DFT results

Q: What does r2SCAN give for Mn$_2$Ir$_3$Ga$_2$ (No. 71)?
A: The maximum atomic magnetic moment μ$_{max}$ is 3.68 μB, the magnetization is 0.00 T, the modulus of the electron spin polarization P(E$_F$) is 0.00 % and the E(lowest non-FM order) − E(FM) is -80 meV per magnetic atom.

Task: estimate the r2SCAN result for tetragonal CoTaO4 (cobalt tantalum oxide) (I41md, tetragonal).
Answer: calculated lowest direct bandgap 1.42 eV

Q: What does r2SCAN give for Na4Hf3Ti9N16 (P1)?
A: The cell volume per atom is 10.9 Å3/atom.

Task: estimate the r2SCAN result for SmCo2In (Pmma) (remark: 4f moments left out; the magnetic order is undecided).
Answer: magnetic moment per atom 0.00 μB/atom

Q: What does HSE06 give for NaPd2GaSe4 (I-42d)?
A: The calculated E$_{gap}$ is 1.63 eV.

Q: What does r²SCAN+rVV10 give for CsHf$_4$N$_5$ (No. 166)?
A: The calculated E$_{gap}$ is 0.00 eV.

Task: estimate the r²SCAN+rVV10 result for a cubic perovskite CsCaH$_3$(100) slab.
Answer: surface energy per unit area 0.43 J/m2

Q: What does PBEsol give for SrIrSi$_4$ (No. 51)?
A: The bulk modulus is 96 GPa.

Q: What does r2SCAN give for CuInMo$_2$O$_8$ (No. 2)?
A: The formation energy per atom is -1.83 eV/atom.

Q: What does r2SCAN give for a Sc$_5$Ta$_2$N$_8$(130) slab (No. 63)?
A: The surface energy per unit area is 1.52 J/m2.

Q: What does r2SCAN give for a Tl$_{11}$CuPa$_4$F$_{32}$(001) slab (No. 8)?
A: The surface energy per unit area is 0.17 J/m2.

Task: estimate the r2SCAN result for the (11-20) surface of Eu2Pd3Ag14 (R-3m).
Answer: surface energy per unit area 0.98 J/m2

Q: What does r²SCAN+DMFT at 600 K with a fixed double counting, paramagnetic give for Mn2Sb (F-43m) (double counting: fixed, kelvin: 600)?
A: The PM-state E$_{gap}$ (DMFT) is 0.0 eV, the maximum single-axis long-lived local moment of the paramagnetic phase from DMFT is 3.63 μB and the maximum instantaneous local moment along a single axis (DMFT) is 3.78 μB.

Q: What does r2SCAN give for ordered Hf$_{0.125}$Ti$_{0.875}$ (No. 187)?
A: The magnetic moment per atom is 0.00 μB/atom.

Q: What does r²SCAN+rVV10 give for TlHoTe$_2$ (No. 166)?
A: The formation energy per atom is -1.23 eV/atom.

Q: What does r2SCAN give for HfZrTiSi$_4$SbSe (No. 63)?
A: The formation energy per atom is -0.71 eV/atom.